Computed values

rhombohedral NbO (R-3m, #166) by SOGGA -> average DOS within approximately ±0.2 eV of the Fermi level 0.451 states/eV per atom, average band velocity magnitude at E_F 7.503 10⁵ m/s
ScKTe2 (P-3m1) by vdW-DF2 -> elastic modulus C13 13.13 GPa, elastic modulus C33 53.74 GPa, elastic modulus C44 15.42 GPa, VRH Poisson's ratio 0.243, aggregate compressional wave velocity V_P 3.600 km s⁻¹, v_t (polycrystal) 2.097 km s⁻¹
orthorhombic Na2CdBr4 (Cmmm, #65) by r2SCAN+D4 -> ε_s 6.0
tetragonal Mg2AuGaSe4 (I-42m, #121), under an applied pressure of 4 GPa by MS1 -> cell volume per atom 23.8 Å^3/atom
ZrS3 (P21/m), -1.2% biaxial strain in the (001) plane by B1WC -> theoretical bandgap 1.86 eV [measured: unstrained ZrS3 (monoclinic, P21/m): optical gap 2.17 eV (single crystal, optical transmission)]
K3CrMo2O6 (C2/m) by DFT (PBEsol) (remark: not the ground state) -> volumetric mass density 5.315 g/cm^3, mean nearest-neighbour (NN) spacing 2.157 angstrom, a 5.185 angstrom, lattice constant b 8.967 angstrom, unit cell dimension c 6.383 angstrom, ∠(a, c) of the conventional cell 105.7 degrees
Ti4IrAg (P4/mmm) by r2SCAN+D3(BJ)-ATM+SOC -> formation enthalpy -0.40 eV/atom
rhombohedral NaTlO2 (R3m, #160) by SOGGA -> electron effective mass m* 0.23 m_e